According to r2SCAN+rVV10 on rescaled r2SCAN geometries, H migration by the interstitial mechanism in TaSi2 (space group P6222) (remark: not checked against measurements) has a diffusion barrier along [001] without ZPE correction of 0.43 eV and an activation energy for migration parallel to [001] including r2SCAN zero-point energy of 0.42 eV.